Simulation summary

RhMnZr$_{2}$ (P4/mmm) was studied in MACE-MPA-0 (machine-learned potential), where its frequency of the lowest Γ-point optical mode (negative values denote imaginary frequencies) equals 92.10 cm-1.

Within DFT-PBEsol, AlZnMg$_{3}$ (C2/m) is found to have a frequency of the lowest Γ-point optical mode (negative values denote imaginary frequencies) of 51.62 cm-1.

ZnCu$_{2}$CaBa$_{2}$O$_{6}$ (P4/mmm) was studied in DFT-PBEsol, where its frequency of the lowest Γ-point optical mode (negative values denote imaginary frequencies) equals 47.74 cm-1.

Within SevenNet-l3i5 (machine-learned potential), CoRuMgGe (F-43m) is found to have a frequency of the lowest Γ-point optical mode (negative values denote imaginary frequencies) of 128.7 cm-1.

Within PET-OMat-S (machine-learned potential), Ca4GeS5 (I4) is found to have a frequency of the lowest Γ-point optical mode (negative values denote imaginary frequencies) of 65.77 cm-1.

Within DFT-PBEsol, AuRhLa$_{3}$ (Cmcm) is found to have a frequency of the lowest Γ-point optical mode (negative values denote imaginary frequencies) of 23.73 cm-1.

Within MACE-MPA-0 (machine-learned potential), Mn$_{2}$BaPAs (I4mm) is found to have a frequency of the lowest Γ-point optical mode (negative values denote imaginary frequencies) of 97.78 cm-1.

Cu$_{5}$Pt$_{2}$ (C2/c) was studied in MEAM (force field), where its frequency of the lowest Γ-point optical mode (negative values denote imaginary frequencies) equals 69.48 cm-1.

Within MACE-MPA-0 (machine-learned potential), CoIr$_{2}$Ru (I4/mmm) is found to have a frequency of the lowest Γ-point optical mode (negative values denote imaginary frequencies) of 114.6 cm-1.

SnInPd$_{2}$Sr (P4/nmm) was studied in SevenNet-l3i5 (machine-learned potential), where its frequency of the lowest Γ-point optical mode (negative values denote imaginary frequencies) equals 17.51 cm-1.

AgNi$_{2}$Co$_{3}$ (P-6m2) was studied in DFT-PBEsol, where its frequency of the lowest Γ-point optical mode (negative values denote imaginary frequencies) equals 53.39 cm-1.

GaIn$_{4}$P$_{5}$ (I-4) was studied in DFT-PBEsol, where its frequency of the lowest Γ-point optical mode (negative values denote imaginary frequencies) equals 76.02 cm-1.

Within DFT-PBEsol, PtCu6 (I4/mmm) is found to have a frequency of the lowest Γ-point optical mode (negative values denote imaginary frequencies) of 78.48 cm-1.

Ag$_{4}$Pd$_{3}$ (Immm) was studied in DFT-PBEsol, where its frequency of the lowest Γ-point optical mode (negative values denote imaginary frequencies) equals 53.99 cm-1.

Ag$_{2}$Nb$_{3}$ (I4/mmm) was studied in DFT-PBEsol, where its frequency of the lowest Γ-point optical mode (negative values denote imaginary frequencies) equals 109.9 cm-1.

Within PET-OMat-S (machine-learned potential), Al$_{2}$PAs (Pca2$_{1}$) is found to have a frequency of the lowest Γ-point optical mode (negative values denote imaginary frequencies) of 97.78 cm-1.

Within SevenNet-0 (machine-learned potential), Ni$_{2}$Pd$_{3}$Fe$_{3}$Mn$_{2}$ (P4mm) (remark: not the ground state; doubtful: it relaxed to a cell whose proportions differ from the given one's by over 8%) is found to have a frequency of the lowest Γ-point optical mode (negative values denote imaginary frequencies) of 44.39 cm-1.

AlCsH$_{2}$ (Cmcm) was studied in DFT-PBEsol, where its frequency of the lowest Γ-point optical mode (negative values denote imaginary frequencies) equals 52.95 cm-1.

In$_{3}$CuCa$_{3}$Si$_{2}$ (P-62m) was studied in PET-OMat-S (machine-learned potential), where its frequency of the lowest Γ-point optical mode (negative values denote imaginary frequencies) equals 79.60 cm-1.

Within DFT-PBEsol, Zn$_{2}$SrCs$_{2}$Se$_{4}$ (C2/m) is found to have a frequency of the lowest Γ-point optical mode (negative values denote imaginary frequencies) of 45.30 cm-1.

Within BEEF-vdW, Al$_{2}$CuIrRu$_{2}$ (P4/mmm) is found to have a frequency of the lowest Γ-point optical mode (negative values denote imaginary frequencies) of 102.6 cm-1.

Within DFT-PBEsol, CuRhScSi$_{2}$ (I-4m2) is found to have a frequency of the lowest Γ-point optical mode (negative values denote imaginary frequencies) of 135.3 cm-1.

Hf2IrPd (Cmcm) was studied in DFT-PBEsol, where its frequency of the lowest Γ-point optical mode (negative values denote imaginary frequencies) equals 53.05 cm-1.

FeCoSi (P-62m) was studied in PET-OMat-S (machine-learned potential), where its frequency of the lowest Γ-point optical mode (negative values denote imaginary frequencies) equals 162.3 cm-1.